First-principles data

Compound  Space group  System  Theory  Remark  Formation energy per atom [eV atom⁻¹]  measured
2H-SiC  P63mc  B4-type starting model  PW91  doubtful: it includes the strain energy of another functional's geometry  -0.3  SiC (phase not stated): formation enthalpy = -65.3 kJ/mol (298 K, marked uncertain)
monoclinic Ge1 O4 Pb3  Cm  -  rev-vdW-DF2  -  -1.2  -